First-principles data

Within HSE06 on r²SCAN geometries, an O atom (bonded to 3 Ga at 1.83 to 2.01 Å) in amorphous InGaO_x (In/Ga = 1/2) (defect-free, quenched sample 2) (remark: such values missed their lab check; a learned potential made the glass) is found to have a NQCC C_Q for ¹⁷O of 5.20 MHz.
Within r2SCAN, an O atom (bonded to 4 Zn; 2.90 Å from the defect) at an O vacancy (charge 0; the missing O was bonded to 1 Ga and 3 Zn; nearest metals Ga at 1.6 Å, Zn at 1.8 Å, Zn at 2.5 Å, Zn at 2.7 Å and Ga at 3.6 Å) in amorphous GaZnO_x (Ga/Zn = 1/1) (remark: such values missed their lab check; a learned potential made the glass) is found to have a NQCC C_Q for ¹⁷O of -3.04 MHz and an asymmetry parameter η of the electric field gradient tensor of 0.80.
Within HSE06 on r²SCAN geometries, the 24 In atoms in InGaZnO4 in a low-density amorphous state at 5.53 g/cm³ (defect-free, quenched sample 4) (remark: such values missed their lab check, which had only other elements; a learned potential made the glass) is found to have an absolute indium-115 quadrupolar coupling C_Q averaged over all indium atoms of 239 MHz, a mean absolute ¹¹⁵In quadrupolar coupling constant C_Q over the 16 sites coordinated by 5 O atoms of 248 MHz and a mean absolute ¹¹⁵In quadrupolar coupling constant C_Q over the 8 sites coordinated by 6 O atoms of 222 MHz.
FC6H4NH2 adsorbed on a-HfO2 with a surface OH coverage of 6.7 per nm² (1.19 nm² cell) was studied in transition-state theory on rev-vdW-DF2//r²SCAN+rVV10 (remark: not checked against measurements; one patch of a glass that a learned potential made), where its Arrhenius activation energy of molecular desorption at 250 °C equals 1.07 eV, its log10 of the rate coefficient for molecular desorption in s⁻¹ at 150 °C equals 5.7, its log10 of the rate coefficient for molecular desorption in s⁻¹ at 250 °C equals 8.1, its log10 of the rate coefficient for molecular desorption in s⁻¹ at 350 °C equals 9.8 and its log10 of the rate coefficient for molecular desorption in s⁻¹ at 450 °C equals 10.9.
gaseous GaMe(NiPr2) (name: (diisopropylamido)(methyl)gallium) was studied in ωB97M-V//ωB97X-D3(BJ), where its Ga 4p character of the vertically ionized orbital equals 41 %, its Ga 4s character of the vertically ionized orbital equals 27 %, its C 2p character of the vertically ionized orbital equals 14 %, its N 2p character of the vertically ionized orbital equals 4 %, its portion of the vertically ionised orbital falling outside the shells occupied in the free atoms equals 6 % and its rms radius of the orbital vacated by ionization without geometry relaxation equals 1.8 Å.
gaseous HfCp(NH2)3 (name: triamido(cyclopentadienyl)hafnium) was studied in r²SCAN-D4//ωB97X-D3(BJ) (remark: not checked against measurements), where its vertical IP equals 7.94 eV and its first adiabatic ionization energy equals 7.54 eV.
Within ωB97M(2) with measured sublimation enthalpies and rev-vdW-DF2's formation energy of the solid, the reaction RuH2(PF3)4(g) + 3 [AlH(CH3)2]2(g) → RuAl6(s) + 4 PF3(g) + 4 H2(g) + 12 CH3(g) (remark: the same calculation in ωB97M-V missed its lab check) is found to have a reaction enthalpy ΔH at T = 298 K of 23.45 eV.
Within ωB97X-D3(BJ), gaseous WCl3(NH2)⁻ (quartet, anion of: amidotrichlorotungsten) is found to have a minimum W–Cl distance between central atom and ligand of 2.362 Å, a maximum centre-to-ligand W–Cl distance of 2.406 Å, an interatomic distance d(W-N) of 1.945 Å, a smallest chlorine–tungsten–chlorine angle of 94 deg, a max. bond angle Cl-W-Cl of 165 deg and a smallest angle subtended at tungsten by its chlorine and nitrogen neighbours of 90 deg.
Within r2SCAN, an O atom (bonded to 3 In and 1 Zn; 3.21 Å from the defect) at interstitial H (charge -1; as H on metal; nearest metals Zn at 1.7 Å, In at 2.3 Å, In at 2.4 Å, In at 2.5 Å and In at 3.0 Å) in amorphous indium gallium zinc oxide with an atomic ratio of In:Ga:Zn = 4:1:1 (remark: such values missed their lab check; a learned potential made the glass; usually not the lowest form at this charge; includes a lasting rearrangement of the glass) is found to have a NQCC C_Q for ¹⁷O of 2.25 MHz and an asymmetry parameter η of the electric field gradient tensor of 0.23.
gaseous WCl5(NCO) (name: pentachloro(isocyanato)tungsten) was studied in ωB97M-V//ωB97X-D3(BJ) (remark: not checked against measurements), where its vertical IP equals 11.13 eV and its first adiabatic ionization energy equals 9.99 eV.
Within rev-vdW-DF2//r²SCAN+rVV10, the reaction O-[C4H12NSi]* + AlMe2(OiPr) → O-AlMe(OiPr)* + [C4H12NSi]Me (AlMe2(OiPr) = isopropoxodimethylaluminium) at a full inhibitor layer of bis(dimethylamino)dimethylsilane (bound by SiMe2(NMe2)2 + H* → SiC4H12N* + C2H7N; 2.1 per nm²) on a-SiO2 with a surface OH coverage of 4.1 per nm² (1.45 nm² cell) (remark: not checked against measurements; one patch of a glass that a learned potential made; the slab has a lower form) is found to have a ΔE‡ relative to the separated reactants of 0.77 eV, an activation barrier relative to the adsorbed state of 2.01 eV, a reaction energy with the products still adsorbed, referenced to the separated reactants of -1.32 eV and a reaction energy including product desorption, relative to the separated reactants of -0.26 eV.
Within r²SCAN-D4//ωB97X-D3(BJ), the gas-phase ion-pair formation e⁻ + MnMe(CO) → Mn(CO)⁺ + CH3⁻ + e⁻ (remark: not checked against measurements; a structure keeps a stray imaginary mode) is found to have a 0 K thermochemical limit for the reaction of 9.36 eV.